{"formula": "asymmetric Σ33 CSL boundary in bcc Mo with interstitial C, planes (2̄ 1̄3 5)/(3̄ 3̄ 2), misorientation 33.6°", "case": "site at rank 64 of 76 in descending stability according to a machine-learned interatomic potential, solute atoms per area 0.72 nm⁻²", "xc": "r²SCAN", "minimum C-Mo distance [Å]": 1.98, "C solute Bader net charge [e]": -1.52, "Voronoi cell volume of the C solute [Å³]": 9.5}